DFT results

* Si(001)-2×1 with all other surface sites capped by H, band of the Si-H stretch of SiH2 bonded to C and Cl (2 modes per cell) at the reacting site after the step SiH2Cl2(g) → SiH2Cl* + Cl* (at the two atoms of one dimer (bare Si and bare C)), computational cell 2.4 nm² in area: r2SCAN+rVV10 (remark: not checked against measurements; this method's intensities are noisy on Si and Ge, and weak ones by twofold or more; the product may have lower forms) infrared intensity per cell for polarization perpendicular to the surface 4.4 km/mol
* α-cristobalite SiO2(101) with 4.9 NH2 per nm², band of the N-H stretch of weakly hydrogen-bonded NH bonded to two Si (one mode per cell) at the reacting site after the step N-H* + SiMe3(NMe2) → N-SiMe3* + HNMe2, 1.6 nm² cell: PBEsol (remark: not checked against measurements; one of several forms of this termination; the product may have lower forms; rough, from few k-points) infrared band strength per cell, summed over the two in-plane axes 560 km/mol